formula  system  functional  remark  result
amorphous InGaZnO4 of low density (4.75 g/cm³)  In atom (neighbours O at 2.16, 2.19, 2.19 and 2.29 Å; H at 1.72 Å; nearest metal Ga at 2.93 Å; 1.72 Å from the defect) at an O vacancy holding one H (charge -1; as H on metal; the missing O was bonded to 3 In; nearest metals In at 1.6 Å, In at 1.9 Å, In at 2.1 Å, Zn at 3.0 Å and Zn at 3.3 Å)  LAK ΔSCF on r2SCAN geometries  not checked against measurements; a learned potential made the glass; it may ionize in a larger cell; metals trap two of the electrons, and in HSE06 such forms are almost never as stable as charge +1; without the cell's charged background, about 0.2 eV higher per unit of positive charge  ΔEB(In 3d) with respect to the pristine-film In average -0.40 eV
amorphous In-Ga-Zn oxide (In:Ga:Zn = 3:1:2)  In atom (neighbours O at 2.03, 2.24, 2.25 and 2.28 Å; H at 1.74 Å; nearest metal Zn at 2.99 Å; 1.74 Å from the defect) at interstitial H (charge -1; as H on metal; nearest metals In at 1.7 Å, Zn at 2.4 Å, Zn at 2.4 Å, Zn at 2.5 Å and In at 2.8 Å)  HSE06 ΔSCF on r2SCAN geometries  not checked against measurements; a learned potential made the glass; usually not the lowest form at this charge; without the cell's charged background, about 0.2 eV higher per unit of positive charge  ΔEB(In 3d) with respect to the pristine-film In average 0.11 eV
amorphous In-Ga-Zn oxide (In:Ga:Zn = 2:1:1)  In atom (neighbours O at 2.09, 2.10, 2.12, 2.15, 2.25 and 2.53 Å; nearest metal Ga at 3.08 Å), defect-free, quenched sample 2  HSE06 ΔSCF on r2SCAN geometries  not checked against measurements; a learned potential made the glass  ΔEB(In 3d) with respect to the pristine-film In average 0.04 eV
amorphous mixed oxide of indium, gallium and zinc in the atomic proportions 3:2:1  nearest metal to an H on metal at an O vacancy holding one H (charge -1; with two electrons trapped on metals)  LAK ΔSCF on r2SCAN geometries  not checked against measurements; a learned potential made the glass; without the cell's charged background, about 0.2 eV higher per unit of positive charge; most sites may ionize in a larger cell; some sites include a lasting rearrangement of the glass; most sites are probably less stable than at charge +1  average In 3d chemical shift at 4 indium sites from the mean indium binding energy in the defect-free film 0.00 eV; In 3d XPS binding-energy shift from the element's average in the defect-free film (lowest of 4 sites occupied by In) -0.26 eV; In 3d binding energy minus its mean over In atoms in the defect-free film, highest of 4 sites where the atom in question is In 0.55 eV
amorphous mixed oxide of indium, gallium and zinc in the atomic proportions 5:1:6  In atom (with a share of the trapped electrons; neighbours O at 2.15, 2.17 and 2.18 Å; nearest metal Zn at 2.67 Å; 4.34 Å from the defect) at interstitial H (charge -1; as a hydroxyl; nearest metals In at 2.6 Å, In at 2.7 Å, In at 2.7 Å, Zn at 2.8 Å and Ga at 2.9 Å)  HSE06 ΔSCF on r2SCAN geometries  not checked against measurements; a learned potential made the glass; metals trap two of the electrons, and in HSE06 such forms are almost never as stable as charge +1; includes a lasting rearrangement of the glass; without the cell's charged background, about 0.2 eV higher per unit of positive charge  ΔEB(In 3d) with respect to the pristine-film In average -0.12 eV
amorphous In-Ga-Zn oxide (In:Ga:Zn = 1:1:2)  In atom (neighbours O at 2.03, 2.05 and 2.05 Å; H at 1.81 Å; nearest metal Zn at 3.10 Å; 1.81 Å from the defect) at an O vacancy holding one H (charge +1; as H on metal; the missing O was bonded to 1 In, 1 Ga and 2 Zn; nearest metals In at 2.0 Å, Zn at 2.3 Å, Zn at 2.4 Å, Ga at 2.7 Å and Zn at 3.5 Å)  r2SCAN ΔSCF  not checked against measurements; a learned potential made the glass; includes a lasting rearrangement of the glass; without the cell's charged background, about 0.2 eV higher per unit of positive charge  ΔEB(In 3d) with respect to the pristine-film In average 0.56 eV
a-InGaO (In:Ga = 3:1)  In atom (with a share of the trapped electrons; neighbours O at 2.12, 2.13, 2.27, 2.48 and 2.52 Å; nearest metal In at 2.98 Å; 3.8 Å from the defect) at interstitial H (charge -1; as a hydroxyl; nearest metals In at 2.6 Å, In at 2.8 Å, In at 2.8 Å, In at 2.9 Å and Ga at 3.0 Å)  r2SCAN ΔSCF  not checked against measurements; a learned potential made the glass; the structure isn't a minimum in HSE06; it may ionize in a larger cell; metals trap two of the electrons, and in HSE06 such forms are almost never as stable as charge +1; includes a lasting rearrangement of the glass; without the cell's charged background, about 0.2 eV higher per unit of positive charge  ΔEB(In 3d) with respect to the pristine-film In average -0.25 eV
amorphous In-Ga-Zn oxide (In:Ga:Zn = 4:1:1)  In atom (neighbours O at 2.06, 2.14, 2.14, 2.25 and 2.27 Å; H at 1.95 Å; nearest metal In at 3.20 Å; 1.95 Å from the defect) at an O vacancy holding two H (charge 0; as two H on metals; the missing O was bonded to 3 In and 1 Zn; nearest metals In at 2.1 Å, In at 2.1 Å, In at 2.1 Å, In at 3.3 Å and In at 3.8 Å)  r2SCAN ΔSCF  not checked against measurements; a learned potential made the glass; includes a lasting rearrangement of the glass  ΔEB(In 3d) with respect to the pristine-film In average -0.54 eV
am-In2O3  In atom (neighbours O at 2.09, 2.14, 2.19, 2.19 and 2.64 Å; H at 1.85 Å; nearest metal In at 3.12 Å; 1.85 Å from the defect) at an O vacancy holding one H (charge +1; as H on metal; the missing O was bonded to 3 In; nearest metals In at 1.6 Å, In at 2.2 Å, In at 2.4 Å, In at 3.1 Å and In at 3.8 Å)  LAK ΔSCF on r2SCAN geometries  not checked against measurements; a learned potential made the glass; includes a lasting rearrangement of the glass; without the cell's charged background, about 0.2 eV higher per unit of positive charge  ΔEB(In 3d) with respect to the pristine-film In average 0.24 eV
amorphous mixed oxide of indium, gallium and zinc in the atomic proportions 1:1:4  In atom (with a share of the trapped electrons; neighbours O at 2.06, 2.21, 2.29 and 2.31 Å; nearest metal Zn at 2.61 Å; 2.68 Å from the defect) at interstitial H (charge -1; as a hydroxyl; nearest metals Zn at 2.4 Å, Zn at 2.6 Å, Zn at 2.6 Å, Ga at 2.7 Å and In at 2.7 Å)  r2SCAN ΔSCF  not checked against measurements; a learned potential made the glass; the structure isn't a minimum in HSE06; it may ionize in a larger cell; metals trap two of the electrons, and in HSE06 such forms are almost never as stable as charge +1; without the cell's charged background, about 0.2 eV higher per unit of positive charge  ΔEB(In 3d) with respect to the pristine-film In average -0.77 eV
commensurately strained In0.5Ga0.5As on (001) InP  In atom (bonded to 4 As at 2.62 Å; 8.1 Å into the In0.5Ga0.5As from the interface) in a stack  r2SCAN ΔSCF on HSE06 geometries  atoms' shifts narrowly missed their lab check; one small model of the interface; the alloy is an ordered stand-in  In 3d BE shift (reference: mean peak position inside the In0.5Ga0.5As) -0.01 eV
a-InZnO (In:Zn = 1:1)  In atom (with a share of the trapped electrons; neighbours O at 2.15, 2.19 and 2.26 Å; nearest metal In at 2.97 Å; 1.96 Å from the defect) at an O vacancy (charge 0; the missing O was bonded to 3 In and 1 Zn; nearest metals In at 2.0 Å, In at 2.4 Å, Zn at 2.6 Å, In at 2.8 Å and Zn at 3.4 Å)  r2SCAN ΔSCF  not checked against measurements; a learned potential made the glass  ΔEB(In 3d) with respect to the pristine-film In average -0.14 eV
amorphous mixed oxide of indium, gallium and zinc in the atomic proportions 2:3:1  In atom (with a share of the trapped electrons; neighbours O at 2.10, 2.14, 2.25 and 2.41 Å; nearest metal Ga at 2.60 Å; 4.86 Å from the defect) at interstitial H (charge -1; as a hydroxyl; nearest metals Ga at 2.5 Å, In at 2.5 Å, Ga at 2.6 Å, Ga at 3.0 Å and Ga at 3.0 Å)  r2SCAN ΔSCF  not checked against measurements; a learned potential made the glass; it may ionize in a larger cell; metals trap two of the electrons, and in HSE06 such forms are almost never as stable as charge +1; without the cell's charged background, about 0.2 eV higher per unit of positive charge  ΔEB(In 3d) with respect to the pristine-film In average -0.56 eV
amorphous mixed oxide of indium, gallium and zinc in the atomic proportions 1:2:1  In atom (neighbours O at 2.08, 2.13, 2.15, 2.16 and 2.27 Å; nearest metal In at 3.21 Å), melt-quench model no. 1, without defects  HSE06 ΔSCF on r2SCAN geometries  not checked against measurements; a learned potential made the glass  ΔEB(In 3d) with respect to the pristine-film In average 0.11 eV
amorphous HfO2 on amorphous InGa3Zn2O8  In atom (bonded to 5 O at 2.06 to 2.22 Å; 2.2 Å from the defect's centre; 1.0 Å into the amorphous InGa3Zn2O8 from the interface) at an O vacancy (charge +2; 2.5 Å into the amorphous InGa3Zn2O8 from the interface) in a stack  r2SCAN ΔSCF on HSE06 geometries  atoms' shifts narrowly missed their lab check; one small model of the interface; includes a wider rearrangement of the stack  In 3d CLS vs. mean BE inside defect-free a-InGa3Zn2O8 0.49 eV
amorphous mixed oxide of indium, gallium and zinc in the atomic proportions 4:2:3  In atom (neighbours O at 2.01, 2.08 and 2.08 Å; H at 1.83 Å; nearest metal Ga at 3.17 Å; 1.83 Å from the defect) at an O vacancy holding one H (charge -1; as H on metal; the missing O was bonded to 2 In and 2 Zn; nearest metals In at 2.1 Å, Zn at 2.2 Å, Zn at 2.3 Å, In at 2.4 Å and In at 2.8 Å)  LAK ΔSCF on r2SCAN geometries  not checked against measurements; a learned potential made the glass; it may ionize in a larger cell; metals trap two of the electrons, and in HSE06 such forms are almost never as stable as charge +1; without the cell's charged background, about 0.2 eV higher per unit of positive charge  ΔEB(In 3d) with respect to the pristine-film In average 0.51 eV
zinc-blende InP  point defect B_In, charge 0, atom: In with 4 P at 2.55 to 2.62 Å, 4.0 Å from the defect  HSE06 ΔSCF on r2SCAN geometries  such values missed their lab check, which had only other elements; one k-point can split like atoms by about 0.3 eV  In 3d core-level shift (CLS) referenced to the ideal bulk crystal 0.03 eV
amorphous mixed oxide of indium, gallium and zinc in the atomic proportions 5:1:3  In atom (neighbours O at 2.04, 2.06, 2.13, 2.15 and 2.27 Å; nearest metal In at 3.17 Å; 2.32 Å from the defect) at interstitial H (charge +1; as a hydroxyl; nearest metals In at 2.3 Å, In at 2.5 Å, In at 2.6 Å, Ga at 2.6 Å and In at 3.2 Å)  r2SCAN ΔSCF  not checked against measurements; a learned potential made the glass; without the cell's charged background, about 0.2 eV higher per unit of positive charge  ΔEB(In 3d) with respect to the pristine-film In average 0.35 eV
amorphous mixed oxide of indium, gallium and zinc in the atomic proportions 2:1:2  In atom (with a share of the trapped electrons; neighbours O at 2.10, 2.12, 2.12 and 2.64 Å; nearest metal In at 2.88 Å; 3.46 Å from the defect) at an O vacancy holding one H (charge -1; as H on metal; the missing O was bonded to 2 In, 1 Ga and 1 Zn; nearest metals Zn at 1.9 Å, In at 2.0 Å, In at 2.5 Å, Ga at 2.6 Å and Zn at 3.2 Å)  HSE06 ΔSCF on r2SCAN geometries  not checked against measurements; a learned potential made the glass; metals trap two of the electrons, and in HSE06 such forms are almost never as stable as charge +1; without the cell's charged background, about 0.2 eV higher per unit of positive charge  ΔEB(In 3d) with respect to the pristine-film In average -0.34 eV
a-InGaO (In:Ga = 2:1)  In atom (neighbours O at 2.10, 2.12, 2.13 and 2.23 Å; H at 1.79 Å; nearest metal In at 3.27 Å; 1.79 Å from the defect) at an O vacancy holding one H (charge -1; as H on metal; the missing O was bonded to 2 In and 1 Ga; nearest metals In at 1.8 Å, In at 2.2 Å, Ga at 2.9 Å, Ga at 3.2 Å and Ga at 3.2 Å)  r2SCAN ΔSCF  not checked against measurements; a learned potential made the glass; it may ionize in a larger cell; metals trap two of the electrons, and in HSE06 such forms are almost never as stable as charge +1; without the cell's charged background, about 0.2 eV higher per unit of positive charge  ΔEB(In 3d) with respect to the pristine-film In average 0.17 eV
amorphous In-Ga-Zn oxide (In:Ga:Zn = 2:2:1)  In atom (neighbours O at 2.11, 2.12, 2.16, 2.19, 2.23 and 2.34 Å; nearest metal Ga at 3.03 Å), defect-free, quenched sample 7  LAK ΔSCF on r2SCAN geometries  not checked against measurements; a learned potential made the glass  ΔEB(In 3d) with respect to the pristine-film In average -0.17 eV
amorphous mixed oxide of indium, gallium and zinc in the atomic proportions 10:1:1  In atom (with a share of the trapped electrons; neighbours O at 2.11, 2.23, 2.25 and 2.27 Å; nearest metal In at 2.83 Å; 3.62 Å from the defect) at interstitial H (charge -1; as a hydroxyl; nearest metals Ga at 2.4 Å, In at 2.8 Å, In at 3.0 Å, In at 3.1 Å and In at 3.1 Å)  r2SCAN ΔSCF  not checked against measurements; a learned potential made the glass; metals trap two of the electrons, and in HSE06 such forms are almost never as stable as charge +1; includes a lasting rearrangement of the glass; without the cell's charged background, about 0.2 eV higher per unit of positive charge  ΔEB(In 3d) with respect to the pristine-film In average -0.14 eV
a-InGaO (In:Ga = 1:2)  In atom (with a share of the trapped electrons; neighbours O at 2.13, 2.24 and 2.28 Å; nearest metal In at 2.94 Å; 1.91 Å from the defect) at an O vacancy (charge 0; the missing O was bonded to 4 In; nearest metals In at 1.9 Å, In at 2.1 Å, In at 2.2 Å, Ga at 3.3 Å and In at 3.6 Å)  LAK ΔSCF on r2SCAN geometries  not checked against measurements; a learned potential made the glass  ΔEB(In 3d) with respect to the pristine-film In average 0.03 eV
a-InGaO (In:Ga = 1:1)  In atom (neighbours O at 2.11, 2.19, 2.22, 2.26, 2.28 and 2.44 Å; nearest metal Ga at 3.13 Å), melt-quench model no. 4, without defects  HSE06 ΔSCF on r2SCAN geometries  not checked against measurements; a learned potential made the glass  ΔEB(In 3d) with respect to the pristine-film In average 0.51 eV
amorphous In-Ga-Zn oxide (In:Ga:Zn = 1:3:2)  In atom (with a share of the trapped electrons; neighbours O at 2.08, 2.15, 2.24 and 2.64 Å; nearest metal Ga at 2.57 Å; 3.81 Å from the defect) at interstitial H (charge -1; as a hydroxyl; nearest metals Zn at 2.4 Å, Zn at 2.5 Å, Zn at 2.8 Å, In at 2.9 Å and Ga at 2.9 Å)  LAK ΔSCF on r2SCAN geometries  not checked against measurements; a learned potential made the glass; metals trap two of the electrons, and in HSE06 such forms are almost never as stable as charge +1; without the cell's charged background, about 0.2 eV higher per unit of positive charge  ΔEB(In 3d) with respect to the pristine-film In average -0.26 eV